First-principles data

Formula	Symmetry	Case	Theory	Remark	Result
sapphire (alumina)	-	complex of a missing O atom and a H interstitial (v_O–H_i), charge 0, spin 1/2, about C1 symmetry, nucleus: Al with 1 H at 1.81 Å and 5 O at 1.85 to 2.04 Å, 3.6 Å from the atom with the most spin	DD-PBE0 on HSE06 geometries	this charge is never the stable one; the isotropic part lacks core polarization	isotropic ²⁷Al HFCC 44.6 MHz; axial part b of the aluminum-27 hyperfine interaction (A∥ = A_iso + 2b) 3.33 MHz
hexafluoroacetylacetone (enol) adsorbed on amorphous SiO2 with 4.1 Si-CH3 per nm²	-	associative (non-dissociative) adsorption at 0.69 nm⁻²	rev-vdW-DF2//r2SCAN+rVV10	not checked against measurements; one small patch, and a learned potential made the glass; at best metastable, as a reacted form is lower in r2SCAN+rVV10	energy of adsorption, negative when adsorption is favorable -0.50 eV
CaF2 bulk	Fm-3m	etch reaction CaF2(s) + HCl(g) → CaFCl(g) + HF(g)	r2SCAN+rVV10	-	overall ΔE per removed atom 4.35 eV
diamond cubic Si	Fd-3m	Pd on Si's site next to interstitial H, charge +1, atom: Si with 1 H at 1.63 Å, 3 Si at 2.32 to 2.36 Å and 1 Pd at 2.48 Å, 1.6 Å from the defect	r2SCAN ΔSCF	such values missed their lab check; one k-point can split like atoms by about 0.3 eV; the frozen core may make Si's shifts 10 to 20% too large	Si 2p BE shift due to initial-state effects, relative to the perfect lattice 0.61 eV
amorphous InGaZnO4 with a low mass density of 4.75 g cm⁻³	-	In atom (neighbours O at 2.07, 2.08, 2.11, 2.12 and 2.22 Å; nearest metal Zn at 3.12 Å; 2.6 Å from the defect) at interstitial H (charge 0; as H on metal; nearest metals In at 2.3 Å, In at 2.5 Å, In at 2.6 Å, Ga at 2.7 Å and In at 2.8 Å)	LAK on r2SCAN geometries	a learned potential made the glass; the structure isn't a minimum in HSE06; the isotropic part lacks core polarization; this form is never the stable one in HSE06	¹¹⁵In hyperfine tensor average (Axx + Ayy + Azz)/3 -102 MHz; ¹¹⁵In HFCC (smallest-magnitude principal component) -99.0 MHz; principal value of A(¹¹⁵In) with the second-largest magnitude -102 MHz; ¹¹⁵In A-tensor principal value (largest by absolute value) -106 MHz
clean ruthenium (0001) surface	-	reaction Ti(NMe2)4 → Ti(NMe2)3* + NMe2* (Ti(NMe2)4 = tetrakis(dimethylamido)titanium), supercell area 1.01 nm², p_gas = 10 Pa	transition-state theory on optB88-vdW//r2SCAN+rVV10	r2SCAN+rVV10 missed its lab check on sticking probabilities; crowded by its periodic images; the product can fall back, so it assumes a further step that takes 1 s; with estimated vibrations	log10 of the net rate per site in s⁻¹ at 150 °C, for this reaction in the absence of competing ones -3.6; log10 of the net rate per site in s⁻¹ at 250 °C, for this reaction in the absence of competing ones -3.0; log10 of the net rate per site in s⁻¹ at 350 °C, for this reaction in the absence of competing ones -2.6; log10 of the net rate per site in s⁻¹ at 450 °C, for this reaction in the absence of competing ones -2.3
clean tungsten (110) surface	-	reaction HfCp(OMe)3 → C8H13HfO3* + H* (by C-H scission; HfCp(OMe)3 = (cyclopentadienyl)trimethoxohafnium) at a full inhibitor layer of acetic acid (bound by AcOH → C2H3O2* + ½ H2; 7.4 per nm²), less one molecule per cell,, supercell area 1.48 nm², p_gas = 10 Pa	transition-state theory on r2SCAN+rVV10	not checked against measurements; with estimated vibrations	Arrhenius activation energy at 250 °C, relative to the adsorbed state 1.42 eV; log10 of the pre-exponential factor for the reaction from the adsorbed state in s⁻¹ at 250 °C 7.1; decadic logarithm of the rate coefficient in s⁻¹ for reaction out of the adsorbed state at 250 °C -6.7; log10 γ (γ = reaction probability per collision) at 250 °C -21.9
BH3 adsorbed on Ir(111), with a quarter layer of O in fcc hollows (2×2)	-	coverage 0.98 per nm², reacted: split into B (on Ir and O), 2 × H (on Ir) and OH (with O from the surface, unbound), 3 B-H bonds opened	vdW-DF2	not checked against measurements; counts from the monomer, though the vapour can be largely dimers; other products may be lower	adsorption energy with surface reaction, referenced to the gas-phase molecule (exothermic negative) -2.97 eV
CO adlayer on the Mo/N-terminated β-Mo2N(001) surface	-	cell cross-section 1.08 nm^2	r2SCAN+rVV10//rev-vdW-DF2	not checked against measurements; a forced packing, past saturation	adsorption energy per adsorbate averaged over the adlayer, 15.7 per square nanometre, negative if bound -1.11 eV
the aqueous cleavage of the Si-H bond of Si(SiH3)3-H (a cluster model of silicon) by water (helped by H3PO4)	-	3 further explicit waters, etchant at 1 mol/L, direct path with no adduct	LC-ωPBE-D3(BJ)/SMD//B3LYP-D4	this method missed its lab check; the change with temperature is unreliable	log10 of the reaction rate per bond in 1/s from the Eyring equation at 80 °C with 1 M etchant -10.2; log10 of the reaction rate per bond in 1/s from the Eyring equation at 160 °C with 1 M etchant -7.8
isolated system of one neutral tin atom and one neutral hafnium atom	-	lowest-lying state found, classical elastic scattering, repulsive part of the interaction, vs. relative kinetic energy	scalar-relativistic CCSD(T)	not checked against measurements	momentum-transport cross section for collisions at 100 eV 5.56 Å²
bixbyite indium oxide	Ia-3	Cr interstitial (Cr_i)	DD-RSH-CAM	this charge state isn't settled	d_min(Cr–O), q = +6 1.75 Å; d_min(Cr–O), q = +3 1.98 Å
monoclinic HfO2	P21/c	Sr on Hf's site, net spin 0 μB at charge 0 and 1 μB at charge -1, in a metastable form at charge -1	DFT-r2SCAN	one charge is never the lowest (negative U); the carrier changes its orbital on the way; one vibration describes it poorly; the host also self-traps holes; such barriers missed their lab check, and real ones can be far lower	ΔEb for hole capture, q = -1 (classical, from potential energy curves along the configuration coordinate) 1.18 eV
fluorine substituting for oxygen in amorphous indium gallium zinc oxide (In:Ga:Zn = 1:2:1)	-	arithmetic mean of 3 sites, each with 1 Ga and 1 Zn adjacent to the defect anion, EF at the CB edge, μ set by ½F2 and ½O2	DFT-HSE06	a learned potential made the glass; not checked against measurements	charged-state formation energy (q = +1) -0.75 eV
amorphous oxide of Ga and Zn in the atomic ratio 1:2	-	O atom (bonded to 2 Ga and 1 Zn at 1.85 to 2.00 Å), quenched structure 1, no defects	LAK on r2SCAN geometries	such values missed their lab check; a learned potential made the glass; the sign means little, as η is near 1	¹⁷O C_Q -5.20 MHz
SiBr4 on an otherwise clean Mo(110) surface	-	coverage 0.89 per nm², reacted: split into SiBr (on Mo) and 3 × Br (on Mo), 3 Br-Si bonds opened	r2SCAN+rVV10	-	shortest interfacial Si-Mo bond, adsorbate Si to substrate Mo 2.44 Å; shortest interfacial Br-Mo bond, adsorbate Br to substrate Mo 2.65 Å